First-principles data

Formula, Case, Theory, Mo-I bond length in the transition state (breaking bond) [angstrom], "Rigid-slab imaginary frequency at the first-order saddle point, given as a positive number [cm^-1]", q_Bader(ads) at the TS [e], ZPVE correction to the forward barrier height [eV]
elementary step MoI₄* → MoI₃* + I* on Si-covered Mo(110) with 10.7 preadsorbed Si atoms per nm², slab area 1.12 × 10⁻¹⁴ cm² per cell, rev-vdW-DF2, 3.44, 41, -0.59, -0.01